Calculated properties

[hybrid DFT (HSE06)] SrCF (space group No. 12), (001) in-plane biaxial strain of -1.5%: calculated smallest direct gap = 5.263 eV, energy relative to the unstrained cell = 2.721 meV/atom, mean in-plane stress, positive in tension = -1.526 GPa
[mBEEF] RuMo2Ti2 (space group No. 139): volume = 15.0 Å³ per atom
[r2SCAN+D3(BJ)] In3Se2S (space group No. 156), at p = 3 GPa: shear modulus (Hill average) = 22.13 GPa, Young's modulus (Hill average) = 57.72 GPa, elastic constant C11 = 89.28 GPa, elastic constant C12 = 37.13 GPa, elastic constant C13 = 30.25 GPa
[vdW-DF3-opt2] Ga4BPAs4 (space group Imm2), +1% biaxial strain in the (100) plane: energy relative to the unstrained cell = 1.841 meV/atom, mean in-plane stress, positive in tension = 1.661 GPa
[DFT-PBEsol] InAgS2O8 (space group No. 12): volume = 13.7 Å³ per atom
[DFT (r2SCAN)] CuAg4Cl5 (space group No. 160), (0001) in-plane biaxial strain of +2.4%: electron effective mass = 0.30 electron masses
[DFT (r2SCAN)] Mo5TiGe2 (space group No. 115), at p = 4 GPa: calculated band gap = 0.00 eV
[DFT-PBEsol] LaIrSbO6 (space group P312): formation energy = -1.89 eV per atom
[HSE12s] GaAlPd2Mg6 (space group No. 25), +1% [010] uniaxial strain, lateral dimensions fixed: density of states within about 0.2 eV of the Fermi level = 0.314 states/eV per atom, uniaxial stress, positive in tension = 0.973 GPa
[HSE06+D3] CBr4 (space group No. 121): electron effective mass = 1.43 electron masses
[DFT-PBEsol] Nb3CoNi2Si3 (space group P3m1): volume = 14.9 Å³ per atom
[hybrid DFT (HSE06)] hexagonal Ta2N (space group No. 162), uniaxial strain ε = +1.2% along [1-100]: volume = 13.3 Å³ per atom
[DFT-PBEsol] CoRu (space group No. 51): density of states within about 0.2 eV of the Fermi level = 1.248 states/eV per atom, mean Fermi velocity = 2.961 10⁵ m/s, spin polarisation near the Fermi level = 7.03 %, largest spin moment on one atom = 0.533 μB
[sX-LDA] NbLuN2 (space group No. 194): calculated band gap = 0.51 eV
[DFT (r2SCAN)] Pt7Mn (space group No. 139), +1.5% [110] uniaxial strain, lateral dimensions fixed: magnetic moment = 0.67 μB per atom
[HSE03] InCo2Fe2 (space group No. 166): density of states within about 0.2 eV of the Fermi level = 0.439 states/eV per atom, spin polarisation near the Fermi level = -44.87 %, largest spin moment on one atom = 3.137 μB
[rSCAN] AlTaCo2 (space group No. 123), fixed Ti2TaAl cell: magnetic moment = 0.53 μB per atom; vs experiment: unstrained AlTaCo2 (phase not stated): saturation moment per atom 0.375 μB (at 4.2 or 5 K)
[HSE03] V2KS2O (space group No. 123), (001) in-plane biaxial strain of -0.8%: calculated band gap = 0.00 eV
[DFT (r2SCAN)] Co2ZrSb2 (space group No. 164), at p = 1.5 GPa: density of states within about 0.2 eV of the Fermi level = 0.696 states/eV per atom
[PET-OMAD-S+D3(BJ) (machine-learned potential)] CdCs4As2 (space group No. 166): shear modulus (Hill average) = 5.79 GPa, Young's modulus (Hill average) = 15.33 GPa, elastic constant C11 = 25.13 GPa, elastic constant C12 = 11.56 GPa, elastic constant C13 = 7.77 GPa, elastic constant C33 = 26.58 GPa
[DFT-PBEsol] Sn3Au3Cu4Ag2 (space group No. 156): formation energy = 0.03 eV per atom
[DFT (r2SCAN)] Ga4PAsSb2 (space group Amm2), at 0.5 GPa: onset of strong absorption (10 per μm) = 1.789 eV, reflectance at 589 nm = 38.67 %, refractive index at 589 nm = 4.116, extinction coefficient at 589 nm = 0.821, refractive index at 193 nm = 1.135, extinction coefficient at 193 nm = 2.547
[DFT (r2SCAN)] V2La3O7 (space group No. 139) (remark: not the ground state): formation energy = -3.25 eV per atom
[v2-sregTM] Fe5Eu (space group No. 191): calculated band gap = 0.00 eV